First-principles data

Formula	Space group	Case	Theory	Remark	Result
HfSnSe2Te2	Pm	sheet, 1 layer	PBE+D3(BJ)	doubtful	work function 5.05 eV
GaAlO₃	#1	neutral Ga_Al (6-fold site), 30-site supercell, all Δμ = 0 relative to the elemental phases	DFT (PBE)	-	formation energy 2.97 eV